optB88-vdW//r2SCAN+rVV10 gives the reaction HfI4 → HfI3* + I* at a full inhibitor layer of (dimethylamino)trimethylsilane (bound by SiMe3(NMe2) → SiC5H14N* + ½ H2; 1.9 per nm²) on clean Ru(0001) surface (in-plane cell area 1.57 nm²) (remark: not checked against measurements; from a constrained structure, not a true saddle; the inhibitors move aside, over an unknown barrier; the top may be a constrained point on the way into the layer) a ΔE‡ relative to the separated reactants of -0.48 eV and an increase in TS energy caused by the inhibitor, relative to the uninhibited surface, each at its best site of 4.16 eV.
rev-vdW-DF2//r2SCAN+rVV10 predicts that the reaction Ru(C6H6)(chd) → Ru(C6H6)* + chd (Ru(C6H6)(chd) = (benzene)(1,3-cyclohexadiene)ruthenium) at a full inhibitor layer of bis(dimethylamino)dimethylsilane (bound by SiMe2(NMe2)2 + H* → SiC4H12N* + C2H7N; 2.1 per nm²) on a-SiO$_2$ (4.1 OH/nm²) (in-plane cell area 1.45 nm²) (remark: not checked against measurements; from a constrained structure, not a true saddle; includes a rearrangement of the surface; one patch of a glass that a learned potential made; the constraint may raise the top; the products lie above the transition state; the slab has a lower form) has a ΔE‡ relative to the separated reactants of 3.04 eV and an increase in TS energy caused by the inhibitor, relative to the uninhibited surface, each at its best site of 2.32 eV.
r2SCAN+rVV10 predicts that the reaction [C4H10O3P]* + Mo(cht)(CO)3 → [C4H10O3P]Mo(cht)(CO)2* + CO (Mo(cht)(CO)3 = tricarbonyl(cycloheptatriene)molybdenum) at a full inhibitor layer of butylphosphonic acid (bound by BuPO3H2 + OH* → PC4H10O3* + H2O; 5.4 per nm²) on a-Al$_2$O$_3$ (7.2 OH/nm²) (in-plane cell area 1.11 nm²) (remark: not checked against measurements; a higher saddle may lie on the way; from a constrained structure, not a true saddle; one patch of a glass that a learned potential made; the reference layer relaxed to a lower form; the slab has a lower form) has a ΔE‡ relative to the separated reactants of 2.13 eV and an activation barrier relative to the adsorbed state of 2.90 eV.
PBE0-D3(BJ) on r2SCAN+rVV10 geometries gives the reaction Hf-O + H2 → Hf-H + H-O of one molecule with one Hf-O bond in amorphous HfSiO4 (lowest found in a search over such bonds) (remark: barely checked against measurements; a learned potential made the glass; probably about 0.2 eV too low, to judge by coupled cluster on molecules; the search is unsure in glasses with a metal; the attacked bond doesn't fully break) a reaction barrier measured from the free molecule and the empty glass of 0.91 eV.
r2SCAN+rVV10 predicts that the reaction Hf(NMe2)4 → C8H23HfN4* + H* (by C-H scission; Hf(NMe2)4 = tetrakis(dimethylamido)hafnium) at a full inhibitor layer of p-toluidine (bound by toluidine → C7H8N* + ½ H2; 2.0 per nm²) on clean W(110) surface (in-plane cell area 1.48 nm²) (remark: not checked against measurements; an unconfirmed saddle; the inhibitors move aside, over an unknown barrier) has a ΔE‡ relative to the separated reactants of 0.81 eV, an activation barrier relative to the adsorbed state of 1.80 eV and an increase in TS energy caused by the inhibitor, relative to the uninhibited surface, each at its best site of 4.43 eV.
ωB97M-V//r2SCAN+rVV10 gives the reaction N-H* + Hf(MeCp)2Me(OMe) → N-Hf(MeCp)2(OMe)* + CH4 (Hf(MeCp)2Me(OMe) = methoxo(methyl)bis(methylcyclopentadienyl)hafnium) at a full inhibitor layer of acetylacetone (enol) (bound by Hacac + NH2* → C5H7O2* + NH3; 3.4 per nm²) on amorphous Si$_3$N$_4$, surface groups: 4.3 NH$_2$/nm² + 4.3 NH/nm² (in-plane cell area 1.16 nm²) (remark: not checked against measurements; from a constrained structure, not a true saddle; its edge-sharing tetrahedra may be unusually reactive; one patch of a glass that a learned potential made; the slab has a lower form) a ΔE‡ relative to the separated reactants of 7.04 eV, an activation barrier relative to the adsorbed state of 7.96 eV and an increase in TS energy caused by the inhibitor, relative to the uninhibited surface, each at its best site of 7.07 eV.
optB88-vdW//r2SCAN+rVV10 gives the reaction Mo(CO)6 → Mo(CO)5* + CO* at a full inhibitor layer of 1-hexyne (bound by BuCCH → C6H9* + ½ H2; 5.9 per nm²) on bare Mo(110) (1.54 nm² cell) (remark: not checked against measurements; from a constrained structure, not a true saddle) a ΔE‡ relative to the separated reactants of 5.18 eV, an activation barrier relative to the adsorbed state of 5.64 eV and an increase in TS energy caused by the inhibitor, relative to the uninhibited surface, each at its best site of 9.50 eV.
optB88-vdW//r2SCAN+rVV10 gives the reaction HfCl4 → HfCl3* + Cl* at a full inhibitor layer of HCOOH (bound by HCOOH + OH* → CHO2* + H2O; 6.7 per nm²), less one molecule per cell, on a-HfO$_2$ (6.7 OH/nm²) (in-plane cell area 1.19 nm²) (remark: not checked against measurements; from a constrained structure, not a true saddle; one patch of a glass that a learned potential made) a ΔE‡ relative to the separated reactants of -0.28 eV, an activation barrier relative to the adsorbed state of 0.99 eV and an increase in TS energy caused by the inhibitor, relative to the uninhibited surface, each at its best site of 1.72 eV.
optB88-vdW//r2SCAN+rVV10 gives the reaction WF6 → WF6* (between the inhibitors) at a full inhibitor layer of butanethiol (bound by BuSH → C4H9S* + ½ H2; 5.6 per nm²), less one molecule per cell, on bare TiN(100) (1.78 nm² cell) (remark: not checked against measurements; the inhibitors move aside, over an unknown barrier; the reference layer relaxed to a lower form; the top may be a constrained point on the way into the layer) a ΔE‡ relative to the separated reactants of -0.50 eV and an activation barrier relative to the adsorbed state of 0.18 eV.
HSE06-D3(BJ)//r2SCAN+rVV10 gives the reaction O-H* + Ru(tmm)(CO)3 → O-Ru(CO)3(tmm·H)* (Ru(tmm)(CO)3 = tricarbonyl(trimethylenemethane)ruthenium) at a full inhibitor layer of trimethoxy(propyl)silane (bound by Si(nPr)(OMe)3 + H* → SiC5H13O2* + CH4O; 1.6 per nm²), less one molecule per cell, on amorphous Ta2O5 with 4.7 OH per nm² (1.27 nm² cell) (remark: not checked against measurements; one patch of a glass that a learned potential made; the slab has a lower form) a ΔE‡ relative to the separated reactants of 0.44 eV, an activation barrier relative to the adsorbed state of 1.22 eV, an increase in TS energy caused by the inhibitor, relative to the uninhibited surface, each at its best site of 0.30 eV and a ΔE, separated reactants → adsorbed products of -0.95 eV.
r2SCAN on r2SCAN+rVV10 geometries predicts that the reaction Y-O + H2O → Y-OH + H-O of one molecule with one Y-O bond in amorphous Y2Si2O7 (mean over 3 typical bonds) (remark: barely checked against measurements; a learned potential made the glass; probably about 0.2 eV too low, to judge by coupled cluster on molecules; the search is unsure in glasses with a metal; many such bonds gave no path; at some sites the attacked bond doesn't fully break; at some sites the H passes by way of another atom) has a reaction barrier measured from the free molecule and the empty glass of 0.91 eV.
r2SCAN on r2SCAN+rVV10 geometries gives the reaction Si-CH3 + NH3 → Si-NH2 + CH4 of one molecule with one Si-CH3 bond in Si$_{22}$C$_{22}$O$_{33}$H$_{66}$ supercell representing low-k OSG (SiCOH) with one terminal methyl per Si (representative scissile bond of 1.84 Å, attacked Si center bearing 3 O and 1 C, departing C bearing 3 H and 1 Si, angled 109°, 111° and 113° from that bond) (remark: barely checked against measurements; the glass is a bond-switching model; probably about 0.2 eV too low, to judge by coupled cluster on molecules) a reaction barrier measured from the free molecule and the empty glass of 2.48 eV.
rev-vdW-DF2//r2SCAN+rVV10 gives the reaction O-H* + HfCl4 → O-HfCl3* + HCl at a full inhibitor layer of (dimethylamino)trimethylsilane (bound by SiMe3(NMe2) + H* → SiC3H9* + C2H7N; 2.7 per nm²), less one molecule per cell, on model native oxide of Mo: a-MoO$_3$, 4.1 OH nm⁻² (in-plane cell area 1.46 nm²) (remark: not checked against measurements; a surface atom is drawn up, over an unknown barrier; an unconfirmed saddle; one patch of a glass that a learned potential made) a ΔE‡ relative to the separated reactants of -0.38 eV, an activation barrier relative to the adsorbed state of 0.59 eV and an increase in TS energy caused by the inhibitor, relative to the uninhibited surface, each at its best site of 0.11 eV.